SnPb3SeS3 in Cm, #8; HISS; Pb3SnS4–Pb3SnSe4 mixing energy (C2/m endmembers as reference) 3.875 meV/atom